β-Si3N4 (space group No. 176) was studied in PBEsol (partly with r2SCAN force constants) + 3- and 4-phonon and isotope scattering (remark: not checked against measurements; this method makes the pure crystal's conductivity far too high), where its mean phonon scattering rate at 300 K (2 THz) equals 8.0 ns⁻¹, its mean phonon scattering rate at 300 K (3 THz) equals 17 ns⁻¹, its mean phonon scattering rate at 300 K (4 THz) equals 21 ns⁻¹, its mean phonon scattering rate at 300 K (6 THz) equals 46 ns⁻¹, its mean phonon scattering rate at 300 K (8 THz) equals 65 ns⁻¹ and its mean phonon scattering rate at 300 K (12 THz) equals 110 ns⁻¹. Within r2SCAN + 3- and 4-phonon and isotope scattering, 3C-SiC (space group No. 216) (remark: not checked against measurements) is found to have a mean phonon scattering rate at 300 K (2 THz) of 1.8 ns⁻¹, a mean phonon scattering rate at 300 K (3 THz) of 10 ns⁻¹, a mean phonon scattering rate at 300 K (4 THz) of 7.8 ns⁻¹, a mean phonon scattering rate at 300 K (6 THz) of 26 ns⁻¹, a mean phonon scattering rate at 300 K (8 THz) of 28 ns⁻¹ and a mean phonon scattering rate at 300 K (12 THz) of 100 ns⁻¹. Within PBEsol (partly with r2SCAN force constants) + 3- and 4-phonon and isotope scattering, zinc-blende GaSb (space group No. 216) (remark: not checked against measurements; the host's gap nearly or wholly closes in this functional) is found to have a mean phonon scattering rate at 300 K (0.5 THz) of 2.0 ns⁻¹, a mean phonon scattering rate at 300 K (1 THz) of 3.6 ns⁻¹, a mean phonon scattering rate at 300 K (1.5 THz) of 24 ns⁻¹, a mean phonon scattering rate at 300 K (2 THz) of 53 ns⁻¹ and a mean phonon scattering rate at 300 K (3 THz) of 99 ns⁻¹. Within HSE06 (partly with r2SCAN force constants) + 3- and 4-phonon and isotope scattering, zinc-blende InAs (space group No. 216) (remark: not checked against measurements) is found to have a mean phonon scattering rate at 300 K (0.5 THz) of 2.4 ns⁻¹, a mean phonon scattering rate at 300 K (1 THz) of 4.0 ns⁻¹, a mean phonon scattering rate at 300 K (1.5 THz) of 22 ns⁻¹ and a mean phonon scattering rate at 300 K (2 THz) of 88 ns⁻¹.